Compound	System	Method	Remark	²H NMR quadrupolar coupling parameter C_Q [MHz]	ηQ
amorphous phase of In-Ga-Zn-O with 2:1:1 cation stoichiometry	H atom (neighbours Ga at 1.64 Å (which has 3 O), In at 2.08 Å (5 O), Zn at 2.25 Å (4 O); nearest O at 2.58 and 2.63 Å) at an O vacancy holding one H (charge +1; as H on metal; the missing O was bonded to 1 In, 1 Ga and 1 Zn; nearest metals Ga at 1.7 Å, Zn at 2.1 Å, In at 2.1 Å, In at 3.6 Å and In at 3.8 Å)	LAK on r²SCAN geometries	such values missed their lab check, which had only other elements; a learned potential made the glass	0.073	0.27
low-density amorphous structure of InGaZnO4 at 5.53 grams per cubic centimetre	H atom (neighbours Ga at 1.74 Å (which has 4 O), Zn at 1.83 Å (3 O), Zn at 2.14 Å (4 O); nearest O at 2.58 and 2.63 Å) at interstitial H (charge -1; as H on metal; nearest metals Ga at 1.7 Å, Zn at 1.8 Å, Zn at 2.1 Å, Zn at 3.3 Å and Ga at 3.7 Å)	HSE06 on r²SCAN geometries	such values missed their lab check, which had only other elements; a learned potential made the glass; usually not the lowest form at this charge; includes a lasting rearrangement of the glass	0.051	0.40
amorphous indium gallium oxide with an atomic In:Ga ratio of 1:1	H atom (of a hydroxyl; nearest O at 1.001 and 1.61 Å; its O has Ga at 1.98 Å (which has 5 O), Ga at 2.04 Å (5 O), In at 2.44 Å (5 O)) at interstitial H (charge -1; as a hydroxyl; nearest metals Ga at 2.4 Å, Ga at 2.5 Å, Ga at 2.5 Å, Ga at 2.8 Å and In at 2.9 Å)	LAK on r²SCAN geometries	such values missed their lab check, which had only other elements; a learned potential made the glass; it may ionize in a larger cell; metals trap two of the electrons, and in HSE06 such forms are almost never as stable as charge +1; includes a lasting rearrangement of the glass	0.183	0.04
amorphous phase of In-Ga-Zn-O with 2:1:3 cation stoichiometry	H atom (neighbours Zn at 1.62 Å (which has 3 O), In at 2.05 Å (4 O); nearest O at 2.63 and 2.83 Å) at an O vacancy holding one H (charge -1; as H on metal; the missing O was bonded to 2 In, 1 Ga and 1 Zn; nearest metals In at 2.1 Å, Zn at 2.1 Å, Ga at 2.1 Å, In at 2.2 Å and Zn at 3.3 Å)	LAK on r²SCAN geometries	such values missed their lab check, which had only other elements; a learned potential made the glass; metals trap two of the electrons, and in HSE06 such forms are almost never as stable as charge +1; includes a lasting rearrangement of the glass	0.068	0.24
amorphous In-Ga oxide (In:Ga = 3:1)	H atom (neighbours Ga at 1.58 Å (which has 3 O), In at 1.94 Å (5 O); nearest O at 2.50 and 2.75 Å) at an O vacancy holding one H (charge -1; as H on metal; the missing O was bonded to 1 In and 2 Ga; nearest metals Ga at 1.8 Å, In at 2.0 Å, Ga at 2.7 Å, Ga at 3.0 Å and Ga at 3.5 Å)	HSE06 on r²SCAN geometries	such values missed their lab check, which had only other elements; a learned potential made the glass; it may ionize in a larger cell; metals trap two of the electrons, and in HSE06 such forms are almost never as stable as charge +1	0.096	0.19
amorphous In-Ga-Zn oxide (In:Ga:Zn = 3:1:2)	H atom (neighbours Zn at 1.78 Å (which has 4 O), In at 1.96 Å (5 O), In at 2.10 Å (5 O); nearest O at 2.61 and 2.68 Å) at an O vacancy holding one H (charge +1; as H on metal; the missing O was bonded to 2 In, 1 Ga and 1 Zn; nearest metals Zn at 1.8 Å, In at 2.0 Å, In at 2.1 Å, Ga at 2.8 Å and Ga at 3.5 Å)	r²SCAN	such values missed their lab check, which had only other elements; a learned potential made the glass; the sign means little, as η is near 1	0.039	1
amorphous phase of In-Ga-Zn-O with 2:2:1 cation stoichiometry	H atom (of a hydroxyl; nearest O at 0.975 and 2.01 Å; its O has Ga at 1.90 Å (which has 4 O), In at 2.26 Å (5 O)) at interstitial H (charge -1; as a hydroxyl; nearest metals Ga at 2.3 Å, Ga at 2.8 Å, In at 2.9 Å, Zn at 2.9 Å and In at 3.3 Å)	HSE06 on r²SCAN geometries	such values missed their lab check, which had only other elements; a learned potential made the glass; metals trap two of the electrons, and in HSE06 such forms are almost never as stable as charge +1; includes a lasting rearrangement of the glass	0.273	0.10
amorphous indium zinc oxide with an atomic In:Zn ratio of 1:3	H atom (of a hydroxyl; nearest O at 1.015 and 1.55 Å; its O has Zn at 1.94 Å (which has 4 O), Zn at 1.97 Å (4 O), Zn at 2.09 Å (4 O)) at interstitial H (charge +1; as a hydroxyl; nearest metals Zn at 2.4 Å, Zn at 2.5 Å, Zn at 2.5 Å, Zn at 2.5 Å and In at 2.6 Å)	r²SCAN	such values missed their lab check, which had only other elements; a learned potential made the glass	0.157	0.05
amorphous phase of In-Ga-Zn-O with 1:4:1 cation stoichiometry	H atom (neighbours Ga at 1.56 Å (which has 4 O); nearest O at 2.45 and 2.48 Å) at an O vacancy holding one H (charge -1; as H on metal; the missing O was bonded to 3 Ga; nearest metals Ga at 1.5 Å, Ga at 1.6 Å, Ga at 2.1 Å, Ga at 2.7 Å and Ga at 3.4 Å)	HSE06 on r²SCAN geometries	such values missed their lab check, which had only other elements; a learned potential made the glass; metals trap two of the electrons, and in HSE06 such forms are almost never as stable as charge +1	0.074	0.12
amorphous In-Ga-Zn oxide (In:Ga:Zn = 4:2:3)	H atom (neighbours In at 1.87 Å (which has 5 O), In at 2.08 Å (4 O), Zn at 2.17 Å (4 O); nearest O at 2.56 and 2.69 Å) at an O vacancy holding two H (charge 0; as two H on metals; the missing O was bonded to 3 In; nearest metals In at 1.9 Å, In at 2.2 Å, In at 2.3 Å, Zn at 2.9 Å and Zn at 3.2 Å)	LAK on r²SCAN geometries	such values missed their lab check, which had only other elements; a learned potential made the glass	0.045	0.64
amorphous phase of In-Ga-Zn-O with 1:1:4 cation stoichiometry	H atom (of a hydroxyl; nearest O at 0.984 and 1.85 Å; its O has Zn at 2.02 Å (which has 4 O), Zn at 2.14 Å (3 O), In at 2.16 Å (5 O)) at interstitial H (charge -1; as a hydroxyl; nearest metals Ga at 2.5 Å, Zn at 2.6 Å, Zn at 2.6 Å, In at 2.6 Å and Zn at 2.7 Å)	HSE06 on r²SCAN geometries	such values missed their lab check, which had only other elements; a learned potential made the glass; it may ionize in a larger cell; metals trap two of the electrons, and in HSE06 such forms are almost never as stable as charge +1	0.235	0.03
amorphous phase of In-Ga-Zn-O with 3:2:1 cation stoichiometry	H atom (of a hydroxyl; nearest O at 0.975 and 1.86 Å; its O has Zn at 2.05 Å (which has 5 O), In at 2.16 Å (6 O), In at 2.63 Å (6 O)) at interstitial H (charge +1; as a hydroxyl; nearest metals Zn at 2.4 Å, Ga at 2.5 Å, In at 2.6 Å, In at 2.9 Å and Ga at 3.0 Å)	r²SCAN	such values missed their lab check, which had only other elements; a learned potential made the glass	0.261	0.05
amorphous In2O3	H atom (neighbours In at 1.76 Å (which has 4 O); nearest O at 2.83 and 2.96 Å) at an O vacancy holding one H (charge -1; as H on metal; the missing O was bonded to 3 In; nearest metals In at 2.1 Å, In at 2.4 Å, In at 2.5 Å, In at 3.2 Å and In at 3.6 Å)	r²SCAN	such values missed their lab check, which had only other elements; a learned potential made the glass; it may ionize in a larger cell; metals trap two of the electrons, and in HSE06 such forms are almost never as stable as charge +1; includes a lasting rearrangement of the glass	0.057	0.06
amorphous phase of In-Ga-Zn-O with 5:1:3 cation stoichiometry	H atom (neighbours Ga at 1.66 Å (which has 4 O), In at 2.39 Å (3 O), In at 2.44 Å (5 O); nearest O at 2.61 and 2.71 Å) at an O vacancy holding two H (charge 0; as two H on metals; the missing O was bonded to 3 In and 1 Ga; nearest metals Ga at 1.9 Å, In at 2.3 Å, In at 2.3 Å, In at 2.4 Å and In at 3.5 Å)	LAK on r²SCAN geometries	such values missed their lab check, which had only other elements; a learned potential made the glass	0.060	0.09
amorphous phase of In-Ga-Zn-O with 1:3:6 cation stoichiometry	H atom (neighbours Zn at 1.62 Å (which has 3 O), Zn at 1.69 Å (3 O); nearest O at 2.41 and 2.56 Å) at an O vacancy holding one H (charge -1; as H on metal; the missing O was bonded to 1 Ga and 2 Zn; nearest metals Ga at 1.5 Å, Zn at 1.7 Å, Zn at 1.8 Å, Zn at 2.7 Å and Ga at 3.3 Å)	r²SCAN	such values missed their lab check, which had only other elements; a learned potential made the glass; metals trap two of the electrons, and in HSE06 such forms are almost never as stable as charge +1	0.076	0.28
amorphous gallium zinc oxide with an atomic Ga:Zn ratio of 2:1	H atom (of a hydroxyl; nearest O at 1.048 and 1.45 Å; its O has Ga at 1.89 Å (which has 4 O), Ga at 1.89 Å (4 O)) at interstitial H (charge +1; as a hydroxyl; nearest metals Ga at 2.2 Å, Ga at 2.3 Å, Ga at 2.6 Å, Ga at 2.8 Å and Ga at 3.4 Å)	LAK on r²SCAN geometries	such values missed their lab check, which had only other elements; a learned potential made the glass	0.102	0.29
amorphous phase of In-Ga-Zn-O with 4:1:1 cation stoichiometry	H atom (neighbours In at 1.86 Å (which has 5 O), In at 2.16 Å (6 O), In at 2.45 Å (6 O); nearest O at 2.40 and 2.44 Å) at interstitial H (charge -1; as H on metal; nearest metals In at 1.9 Å, In at 2.2 Å, In at 2.5 Å, In at 2.6 Å and Zn at 3.2 Å)	HSE06 on r²SCAN geometries	such values missed their lab check, which had only other elements; a learned potential made the glass; usually not the lowest form at this charge; includes a lasting rearrangement of the glass	0.038	0.48
amorphous phase of In-Ga-Zn-O with 2:1:2 cation stoichiometry	H atom (of a hydroxyl; nearest O at 0.987 and 1.73 Å; its O has In at 2.12 Å (which has 6 O), In at 2.20 Å (5 O), Zn at 2.27 Å (5 O)) at interstitial H (charge -1; as a hydroxyl; nearest metals Zn at 2.6 Å, In at 2.7 Å, In at 2.7 Å, In at 2.8 Å and Zn at 3.0 Å)	HSE06 on r²SCAN geometries	such values missed their lab check, which had only other elements; a learned potential made the glass; metals trap two of the electrons, and in HSE06 such forms are almost never as stable as charge +1; includes a lasting rearrangement of the glass	0.223	0.05
amorphous phase of In-Ga-Zn-O with 1:3:2 cation stoichiometry	H atom (neighbours Ga at 1.56 Å (which has 4 O); nearest O at 2.57 and 2.69 Å; H at 2.27 Å) at an O vacancy holding two H (charge 0; as two H on metals; the missing O was bonded to 2 Ga and 1 Zn; nearest metals Ga at 1.9 Å, Ga at 2.0 Å, Zn at 2.2 Å, Ga at 3.1 Å and Ga at 3.2 Å)	r²SCAN	such values missed their lab check, which had only other elements; a learned potential made the glass	0.075	0.15
amorphous indium zinc oxide with an atomic In:Zn ratio of 1:1	H atom (neighbours Zn at 1.68 Å (which has 4 O), In at 1.79 Å (4 O); nearest O at 2.44 and 2.51 Å) at interstitial H (charge -1; as H on metal; nearest metals Zn at 1.7 Å, In at 1.8 Å, Zn at 2.7 Å, Zn at 2.8 Å and Zn at 2.8 Å)	r²SCAN	such values missed their lab check, which had only other elements; a learned potential made the glass; usually not the lowest form at this charge	0.094	0.08
amorphous In-Zn oxide (In:Zn = 5:1)	H atom (neighbours In at 1.87 Å (which has 4 O), In at 2.03 Å (5 O); nearest O at 2.63 and 2.63 Å) at interstitial H (charge -1; as H on metal; nearest metals In at 1.9 Å, In at 2.0 Å, In at 2.7 Å, In at 2.9 Å and In at 3.4 Å)	HSE06 on r²SCAN geometries	such values missed their lab check, which had only other elements; a learned potential made the glass; usually not the lowest form at this charge; includes a lasting rearrangement of the glass	0.050	0.37
amorphous phase of In-Ga-Zn-O with 1:2:1 cation stoichiometry	H atom (of a hydroxyl; nearest O at 0.981 and 1.98 Å; its O has Ga at 2.03 Å (which has 5 O), Ga at 2.05 Å (5 O), Zn at 2.22 Å (5 O)) at interstitial H (charge +1; as a hydroxyl; nearest metals Ga at 2.4 Å, Ga at 2.4 Å, Zn at 2.4 Å, Ga at 2.7 Å and Zn at 2.9 Å)	r²SCAN	such values missed their lab check, which had only other elements; a learned potential made the glass	0.244	0.04
amorphous phase of In-Ga-Zn-O with 3:1:1 cation stoichiometry	H atom (neighbours In at 1.82 Å (which has 4 O), In at 1.99 Å (5 O); nearest O at 2.92 and 2.93 Å) at an O vacancy holding two H (charge +2; as one H on metal and a hydroxyl; the missing O was bonded to 3 In; nearest metals In at 1.8 Å, In at 2.5 Å, In at 2.7 Å, Zn at 3.3 Å and In at 3.5 Å)	HSE06 on r²SCAN geometries	such values missed their lab check, which had only other elements; a learned potential made the glass	0.061	0.23
amorphous indium zinc oxide with an atomic In:Zn ratio of 1:5	H atom (of a hydroxyl; nearest O at 0.967 and 2.44 Å; its O has Zn at 1.96 Å (which has 4 O), Zn at 1.97 Å (4 O)) at interstitial H (charge -1; as a hydroxyl; nearest metals Zn at 2.4 Å, Zn at 2.4 Å, Zn at 2.6 Å, Zn at 2.8 Å and Zn at 2.9 Å)	r²SCAN	such values missed their lab check, which had only other elements; a learned potential made the glass; it may ionize in a larger cell; metals trap two of the electrons, and in HSE06 such forms are almost never as stable as charge +1; includes a lasting rearrangement of the glass	0.300	0.03